Within LAK with a full core hole on r2SCAN geometries, an O atom (neighbours Ga at 1.85 Å (which has 4 O), Zn at 1.99 Å (3 O), Zn at 2.07 Å (3 O), Zn at 2.10 Å (4 O); 2.45 Å from the defect) at an O vacancy (charge 0; the missing O was bonded to 1 Ga and 3 Zn; nearest metals Ga at 1.4 Å, Zn at 1.7 Å, Zn at 1.7 Å, Zn at 2.3 Å and Zn at 3.3 Å) in amorphous In-Ga-Zn oxide (In:Ga:Zn = 1:1:2) (1 eV broadening, energy scale calibrated to ZnO's measured peak) (remark: such values missed their lab check; a learned potential made the glass) is found to have an onset of the O K-edge absorption (where the cross-section reaches 0.25 Mb) of 531.93 eV, a centroid of the O K-edge absorption (over 528 to 548 eV) of 538.60 eV and a peak energy of the O K-edge absorption (the only peak) of 534.6 eV. Within LAK with a full core hole on r2SCAN geometries, an O atom (neighbours Ga at 1.83 Å (which has 4 O), Ga at 1.83 Å (4 O), Zn at 2.05 Å (5 O)) in amorphous Ga-Zn-O with Ga:Zn = 1:1 (quenched structure 1, no defects, broadening of 1 eV, energy axis shifted so the ZnO peak matches experiment) (remark: such values missed their lab check; a learned potential made the glass) is found to have an onset of the O K-edge absorption (where the cross-section reaches 0.25 Mb) of 532.46 eV, a centroid of the O K-edge absorption (over 528 to 548 eV) of 538.64 eV, a peak energy of the O K-edge absorption (1st of 3 peaks) of 535.4 eV, a peak energy of the O K-edge absorption (2nd of 3 peaks) of 537.9 eV and a peak energy of the O K-edge absorption (3rd of 3 peaks) of 541.0 eV. Within r2SCAN with a full core hole, a random O atom in amorphous 2:1:1 indium-gallium-zinc oxide (no defects) (remark: such values missed their lab check; a learned potential made the glass) is found to have an onset of the O K-edge absorption (where the cross-section reaches 0.25 Mb, with 1 eV broadening, calibrated to ZnO's measured peak, mean over the 5 sites where it's bonded to 1 In, 1 Ga and 1 Zn) of 531.73 eV, a centroid of the O K-edge absorption (over 528 to 548 eV, with 1 eV broadening, calibrated to ZnO's measured peak, mean over 64 sites) of 538.42 eV, a centroid of the O K-edge absorption (over 528 to 548 eV, with 1 eV broadening, calibrated to ZnO's measured peak, lowest of 64 sites) of 537.87 eV, a centroid of the O K-edge absorption (over 528 to 548 eV, with 1 eV broadening, calibrated to ZnO's measured peak, highest of 64 sites) of 539.04 eV, a scatter (1σ) of the centroid of the O K-edge absorption (over 64 sites) of 0.24 eV and a centroid of the O K-edge absorption (over 528 to 548 eV, with 1 eV broadening, calibrated to ZnO's measured peak, mean over the 7 sites where it's bonded to 2 In and 1 Ga) of 538.62 eV. Within r2SCAN with a full core hole, an O atom (neighbours Zn at 1.93 Å (which has 4 O), In at 2.04 Å (5 O), In at 2.20 Å (6 O)) in amorphous 2:1:2 indium-gallium-zinc oxide (quenched structure 6, no defects, broadening of 1 eV, energy axis shifted so the ZnO peak matches experiment) (remark: such values missed their lab check; a learned potential made the glass) is found to have an onset of the O K-edge absorption (where the cross-section reaches 0.25 Mb) of 531.22 eV, a centroid of the O K-edge absorption (over 528 to 548 eV) of 538.32 eV, a peak energy of the O K-edge absorption (1st of 4 peaks) of 532.9 eV, a peak energy of the O K-edge absorption (2nd of 4 peaks) of 535.2 eV, a peak energy of the O K-edge absorption (3rd of 4 peaks) of 542.8 eV and a peak energy of the O K-edge absorption (4th of 4 peaks) of 545.4 eV. Within r2SCAN with a full core hole, an O atom (neighbours Ga at 1.86 Å (which has 4 O), In at 2.17 Å (5 O), In at 2.22 Å (7 O), In at 2.41 Å (7 O)) in amorphous In-Ga oxide (In:Ga = 2:1) (defect-free, quenched sample 4, 1 eV broadening, energy scale calibrated to ZnO's measured peak) (remark: such values missed their lab check; a learned potential made the glass) is found to have an onset of the O K-edge absorption (where the cross-section reaches 0.25 Mb) of 532.08 eV, a centroid of the O K-edge absorption (over 528 to 548 eV) of 538.38 eV, a peak energy of the O K-edge absorption (1st of 2 peaks) of 533.5 eV and a peak energy of the O K-edge absorption (2nd of 2 peaks) of 538.4 eV. Within r2SCAN with a full core hole, an O atom (neighbours Ga at 1.85 Å (which has 5 O), Ga at 1.86 Å (5 O), Zn at 1.99 Å (4 O)) in amorphous Ga-Zn oxide (Ga:Zn = 5:1) (defect-free, quenched sample 1, 1 eV broadening, energy scale calibrated to ZnO's measured peak) (remark: such values missed their lab check; a learned potential made the glass) is found to have an onset of the O K-edge absorption (where the cross-section reaches 0.25 Mb) of 532.47 eV, a centroid of the O K-edge absorption (over 528 to 548 eV) of 538.98 eV, a peak energy of the O K-edge absorption (1st of 3 peaks) of 534.9 eV, a peak energy of the O K-edge absorption (2nd of 3 peaks) of 539.2 eV and a peak energy of the O K-edge absorption (3rd of 3 peaks) of 543.7 eV. Within r2SCAN with a full core hole, an O atom (of a hydroxyl; neighbours Zn at 1.98 Å (which has 4 O), Zn at 2.00 Å (4 O), Zn at 2.09 Å (4 O); H at 1.022 Å; 1.02 Å from the defect) at interstitial H (charge +1; as a hydroxyl; nearest metals Zn at 2.3 Å, Zn at 2.3 Å, Zn at 2.7 Å, Zn at 2.7 Å and Ga at 2.8 Å) in amorphous 2:1:3 indium-gallium-zinc oxide (spectrum broadened by 1 eV, photon energies calibrated using the experimental ZnO peak) (remark: such values missed their lab check; a learned potential made the glass) is found to have an onset of the O K-edge absorption (where the cross-section reaches 0.25 Mb) of 533.29 eV, a centroid of the O K-edge absorption (over 528 to 548 eV) of 539.85 eV, a peak energy of the O K-edge absorption (1st of 2 peaks) of 536.3 eV and a peak energy of the O K-edge absorption (2nd of 2 peaks) of 540.8 eV. Within r2SCAN with half a core hole, an O atom (of a hydroxyl; neighbours Ga at 2.05 Å (which has 6 O), Ga at 2.12 Å (5 O), Ga at 2.19 Å (5 O); H at 0.979 Å; 0.98 Å from the defect) at interstitial H (charge +1; as a hydroxyl; nearest metals Ga at 2.5 Å, Ga at 2.5 Å, Ga at 2.6 Å, Ga at 2.8 Å and Ga at 2.8 Å) in am-Ga₂O₃ (spectrum broadened by 1 eV, photon energies calibrated using the experimental ZnO peak) (remark: such values missed their lab check; a learned potential made the glass) is found to have an onset of the O K-edge absorption (where the cross-section reaches 0.25 Mb) of 534.47 eV, a centroid of the O K-edge absorption (over 528 to 548 eV) of 540.22 eV, a peak energy of the O K-edge absorption (1st of 2 peaks) of 537.1 eV and a peak energy of the O K-edge absorption (2nd of 2 peaks) of 539.5 eV. An O atom (of a hydroxyl; neighbours Zn at 1.98 Å (which has 4 O), Zn at 2.00 Å (4 O), In at 2.20 Å (5 O); H at 1.007 Å; 1.01 Å from the defect) at interstitial H (charge +1; as a hydroxyl; nearest metals Zn at 2.4 Å, Zn at 2.4 Å, In at 2.6 Å, Ga at 2.7 Å and In at 2.9 Å) in amorphous 5:1:6 indium-gallium-zinc oxide (spectrum broadened by 1 eV, photon energies calibrated using the experimental ZnO peak) was studied in LAK with a full core hole on r2SCAN geometries (remark: such values missed their lab check; a learned potential made the glass), where its onset of the O K-edge absorption (where the cross-section reaches 0.25 Mb) equals 533.92 eV, its centroid of the O K-edge absorption (over 528 to 548 eV) equals 539.61 eV and its peak energy of the O K-edge absorption (the only peak) equals 539.1 eV. Within r2SCAN with a full core hole, an O atom (of a hydroxyl; neighbours In at 2.26 Å (which has 5 O), In at 2.27 Å (6 O), In at 2.37 Å (6 O); H at 0.978 Å; 0.98 Å from the defect) at interstitial H (charge +1; as a hydroxyl; nearest metals In at 2.6 Å, In at 2.7 Å, In at 2.7 Å, In at 2.8 Å and In at 2.9 Å) in amorphous In-Zn-O with In:Zn = 1:1 (spectrum broadened by 1 eV, photon energies calibrated using the experimental ZnO peak) (remark: such values missed their lab check; a learned potential made the glass) is found to have an onset of the O K-edge absorption (where the cross-section reaches 0.25 Mb) of 533.27 eV, a centroid of the O K-edge absorption (over 528 to 548 eV) of 538.90 eV, a peak energy of the O K-edge absorption (1st of 2 peaks) of 535.0 eV and a peak energy of the O K-edge absorption (2nd of 2 peaks) of 538.5 eV. Within r2SCAN with half a core hole, an O atom (of a hydroxyl; neighbours Zn at 1.92 Å (which has 4 O), Zn at 2.07 Å (4 O), Zn at 2.09 Å (4 O); H at 0.997 Å; 1.0 Å from the defect) at interstitial H (charge +1; as a hydroxyl; nearest metals Zn at 2.3 Å, Zn at 2.4 Å, Zn at 2.5 Å, Zn at 2.7 Å and Zn at 3.0 Å) in amorphous Ga-Zn oxide (Ga:Zn = 1:5) (1 eV broadening, energy scale calibrated to ZnO's measured peak) (remark: such values missed their lab check; a learned potential made the glass) is found to have an onset of the O K-edge absorption (where the cross-section reaches 0.25 Mb) of 533.97 eV, a centroid of the O K-edge absorption (over 528 to 548 eV) of 540.36 eV and a peak energy of the O K-edge absorption (the only peak) of 540.5 eV. Within r2SCAN with a full core hole, an O atom (neighbours Ga at 1.88 Å (which has 4 O), Zn at 2.06 Å (4 O), Zn at 2.09 Å (4 O), In at 2.17 Å (5 O); 2.38 Å from the defect) at an O vacancy (charge +2; the missing O was bonded to 1 Ga and 3 Zn; nearest metals Zn at 2.2 Å, Ga at 2.3 Å, Zn at 2.5 Å, Zn at 2.6 Å and Ga at 3.1 Å) in amorphous In-Ga-Zn oxide (In:Ga:Zn = 1:3:6) (1 eV broadening, energy scale calibrated to ZnO's measured peak) (remark: such values missed their lab check; a learned potential made the glass; includes a lasting rearrangement of the glass) is found to have an onset of the O K-edge absorption (where the cross-section reaches 0.25 Mb) of 532.32 eV, a centroid of the O K-edge absorption (over 528 to 548 eV) of 538.57 eV, a peak energy of the O K-edge absorption (1st of 4 peaks) of 533.8 eV, a peak energy of the O K-edge absorption (2nd of 4 peaks) of 537.5 eV, a peak energy of the O K-edge absorption (3rd of 4 peaks) of 541.4 eV and a peak energy of the O K-edge absorption (4th of 4 peaks) of 546.0 eV.